Q: What does GGA-PBEsol give for uranium diarsenide (space group #62) (+3.6% biaxial strain in the (100) plane, other dimensions held)?
A: The density of states within about 0.4 eV of the Fermi level is 1.993 states/eV per atom, the spin polarisation near the Fermi level is 84.15 %, the largest spin moment on one atom is 1.812 μB, the energy relative to the unstrained cell is 34.76 meV/atom and the mean in-plane stress, positive in tension is 6.796 GPa.
When unstrained UAs2 (P4/nmm) is measured, the ordered moment is 1.61 μB (for U, neutron diffraction).

Task: estimate the PET-OMAD-S (machine-learned potential) result for AuAlSe2 (space group #166).
Answer: bulk modulus 65 GPa

Task: estimate the LDA result for fluorobenzoic acid (space group #4).
Answer: computed smallest direct gap 2.418 eV

Q: What does HSE give for LuCoGe3 (space group I4mm)?
A: The volume is 17.0 Å³ per atom.

Q: What does r²SCAN give for La4GeP2Se (space group P-1)?
A: The formation energy is -1.76 eV per atom.

Q: What does r²SCAN give for Mn3Ga2Si (space group #65)?
A: The longitudinal speed of sound in a polycrystal is 5.667 km/s, the transverse speed of sound in a polycrystal is 3.274 km/s and the elastic Debye temperature is 462.0 K.

Task: estimate the r²SCAN+rVV10 result for MnGeF4 (space group R-3m).
Answer: computed band gap 3.40 eV

Task: estimate the r²SCAN result for Hf2S (space group P63/mmc) (-2.4% uniaxial strain along [1-100], other dimensions held).
Answer: mean distance to the nearest neighbour 2.604 Å, shortest distance from S to its first shell of neighbours 2.604 Å and longest distance from S to its first shell of neighbours 2.615 Å

Q: What does r²SCAN give for BaPbSn2O6 (space group #25) (-1.5% biaxial strain in the (010) plane)?
A: The computed smallest direct gap is 2.722 eV.

Q: What does PET-OMAD-S (machine-learned potential) give for Cu2Bi (space group P63/mmc)?
A: The lowest optical phonon at the zone centre (negative if imaginary) is -38.04 cm⁻¹.

Q: What does PET-OMat-S (machine-learned potential) give for Pb4SnSe2Te3 (space group Imm2)?
A: The lowest optical phonon at the zone centre (negative if imaginary) is -73.62 cm⁻¹.

Task: estimate the rev-vdW-DF2 result for ordered Al0.5Ga0.5Te (space group #129) (-1.5% biaxial strain in the (001) plane).
Answer: computed band gap 0.00 eV